Calculated properties

TASK run on Ga vacancy close to the interface between an amorphous SiO₂ layer and the amorphous InGaZnO₄ beneath it, 2.6 Å into the amorphous InGaZnO4 from interface 1 (remark: one site in one model; one charge is only metastable; the glass itself may hold the carrier; the defect moves or rebonds away from this site; includes a wider rearrangement of the stack; an unsure charge correction; the same calculation in HSE06 missed its lab check) finished: trap energy ET − EV for the +3/+2 transition, with respect to the a-InGaZnO₄ valence band = -0.34 eV